Computed values

Calculations on NiIr4ZnGa2 [P4/mmm, No. 123] with r2SCAN meta-GGA yield a nearest-neighbour bond length d(Ir–Ga) of 2.58 angstrom, a nearest-neighbour bond length d(Ni–Ir) of 2.58 angstrom and a nearest-neighbour bond length d(Ir–Zn) of 2.61 angstrom.

Calculations on EuGa2(SeO3)4 [P2/m, No. 10] with r2SCAN meta-GGA yield a nearest-neighbour bond length d(Se–O) of 1.68 angstrom, a nearest-neighbour bond length d(Ga–O) of 1.97 angstrom and a nearest-neighbour bond length d(Eu–O) of 2.60 angstrom.

With r2SCAN meta-GGA, we obtain for TbPdGa [Pnma] a nearest-neighbour bond length d(Pd–Ga) of 2.59 angstrom and a nearest-neighbour bond length d(Tb–Pd) of 2.90 angstrom.

With r2SCAN meta-GGA, we obtain for La2MgRh2 [P4/mbm] a nearest-neighbour bond length d(La–Rh) of 2.86 angstrom and a nearest-neighbour bond length d(Mg–Rh) of 2.97 angstrom.

With r2SCAN meta-GGA, we obtain for Ag3AmF7 [Cm, No. 8] a nearest-neighbour bond length d(Am–F) of 2.17 angstrom and a nearest-neighbour bond length d(Ag–F) of 2.31 angstrom.

With r²SCAN+rVV10, we obtain for RhBrCl2 [C2/m] a nearest-neighbour bond length d(Rh–Cl) of 2.35 angstrom and a nearest-neighbour bond length d(Rh–Br) of 2.47 angstrom.

Calculations on BiAlS2 [P2/c, No. 13] with r2SCAN meta-GGA yield a nearest-neighbour bond length d(Al–S) of 2.40 angstrom and a nearest-neighbour bond length d(Bi–S) of 2.80 angstrom.

With r2SCAN meta-GGA, we obtain for SrCoNiGe2 [I-4m2, No. 119] a nearest-neighbour bond length d(Co–Ge) of 2.35 angstrom, a nearest-neighbour bond length d(Ni–Ge) of 2.35 angstrom and a nearest-neighbour bond length d(Sr–Ge) of 3.27 angstrom.

Calculations on UHSeI [R3m, No. 160] with r²SCAN+rVV10 yield a nearest-neighbour bond length d(U–H) of 2.27 angstrom, a nearest-neighbour bond length d(U–Se) of 2.84 angstrom and a nearest-neighbour bond length d(H–I) of 3.06 angstrom.

With r2SCAN meta-GGA, we obtain for Ra2YbBiO6 [Fm-3m, No. 225] a nearest-neighbour bond length d(Bi–O) of 2.11 angstrom, a nearest-neighbour bond length d(Yb–O) of 2.20 angstrom and a nearest-neighbour bond length d(Ra–O) of 3.05 angstrom.

With r²SCAN+U, we obtain for Ac2NiO4 [I4/mmm] a nearest-neighbour bond length d(Ni–O) of 1.97 angstrom and a nearest-neighbour bond length d(Ac–O) of 2.50 angstrom.

With r²SCAN+rVV10, we obtain for FrK2Cu3As2 [R-3m] a nearest-neighbour bond length d(Cu–As) of 2.33 angstrom, a nearest-neighbour bond length d(K–As) of 3.38 angstrom and a nearest-neighbour bond length d(Fr–K) of 3.75 angstrom.

Calculations on AgSnGe2Te4 [P2/m] with r²SCAN+rVV10 yield a nearest-neighbour bond length d(Ge–Te) of 2.93 angstrom, a nearest-neighbour bond length d(Ag–Te) of 2.99 angstrom and a nearest-neighbour bond length d(Sn–Te) of 3.05 angstrom.

With r²SCAN+rVV10, we obtain for Cs3SrCu2Br9 [P-3m1, No. 164] a nearest-neighbour bond length d(Cu–Br) of 2.56 angstrom, a nearest-neighbour bond length d(Sr–Br) of 2.94 angstrom and a nearest-neighbour bond length d(Cs–Br) of 3.75 angstrom.

Calculations on ScHf2NbC4 [P2/m, No. 10] with r2SCAN meta-GGA yield a nearest-neighbour bond length d(Nb–C) of 2.25 angstrom, a nearest-neighbour bond length d(Hf–C) of 2.28 angstrom and a nearest-neighbour bond length d(Sc–C) of 2.30 angstrom.

With r2SCAN meta-GGA, we obtain for olivine Li2ZnCl4 a nearest-neighbour bond length d(Zn–Cl) of 2.23 angstrom and a nearest-neighbour bond length d(Li–Cl) of 2.52 angstrom.

With r2SCAN meta-GGA, we obtain for Zr2MnFe3 [P6_3/mmc, No. 194] a dNN(Fe–Fe) of 2.49 angstrom, a nearest-neighbour bond length d(Mn–Fe) of 2.56 angstrom and a nearest-neighbour bond length d(Zr–Mn) of 2.94 angstrom.

With r2SCAN meta-GGA, we obtain for Ca2RhPt3Si4 [P-4m2] a nearest-neighbour bond length d(Pt–Si) of 2.42 angstrom, a nearest-neighbour bond length d(Rh–Si) of 2.44 angstrom and a nearest-neighbour bond length d(Ca–Pt) of 3.13 angstrom.

With r2SCAN meta-GGA, we obtain for Zr3Ni7As4 [C2/m, No. 12] a nearest-neighbour bond length d(Ni–As) of 2.34 angstrom, a nearest-neighbour bond length d(Zr–Ni) of 2.68 angstrom and a nearest-neighbour bond length d(Zr–As) of 2.75 angstrom.

Calculations on HgCdPCl2 [C2/m, No. 12] with r²SCAN+rVV10 yield a dNN(P–P) of 2.18 angstrom, a nearest-neighbour bond length d(Hg–P) of 2.41 angstrom and a nearest-neighbour bond length d(Cd–Cl) of 2.44 angstrom.

With r2SCAN meta-GGA, we obtain for YSc2Rh3 [P4/mmm, No. 123] a nearest-neighbour bond length d(Sc–Rh) of 2.78 angstrom and a nearest-neighbour bond length d(Y–Rh) of 2.95 angstrom.

Calculations on ScMg2ZrCu2Au2 [P-4m2, No. 115] with r2SCAN meta-GGA yield a nearest-neighbour bond length d(Mg–Cu) of 2.80 angstrom, a nearest-neighbour bond length d(Zr–Cu) of 2.80 angstrom, a nearest-neighbour bond length d(Mg–Au) of 2.82 angstrom and a nearest-neighbour bond length d(Sc–Au) of 2.83 angstrom.

With r2SCAN meta-GGA, we obtain for RuPtGaAl [Pmmm] a nearest-neighbour bond length d(Pt–Al) of 2.61 angstrom and a nearest-neighbour bond length d(Ru–Ga) of 2.61 angstrom.

With r2SCAN meta-GGA, we obtain for MgAg2Au2 [C2/m] a nearest-neighbour bond length d(Mg–Au) of 2.85 angstrom and a dNN(Ag–Ag) of 2.87 angstrom.